DFT results

Within r2SCAN, SrAg6F8 [R-3] is found to have a shear modulus of 6.6 GPa, a Young's modulus of 19.0 GPa, a Poisson ratio of 0.45, a density of 6.28 g/cm³, a hydrostatic bulk modulus of 60.7 GPa and a universal anisotropy index of 12.